First-principles data

Crystal; Case; Theory; Remark; Core-level Ga 2p3/2 binding-energy shift (relative to the substrate's own line) [eV]
clean surface of InGaZnO4 in the amorphous phase; "surface Ga atom (bonded to 4 O, and to S of the adsorbate; 1.7 Å below the adsorbate-free surface's top heavy atom) beside intact adsorbed EtSH, adsorbed at a surface density of 0.86 × 10¹⁴ per cm²"; HSE06 ΔSCF on r2SCAN+rVV10 geometries; "its lab check passed, but had no case like this; one small patch, and a learned potential made the glass; at best metastable, as a reacted form is lower"; -0.22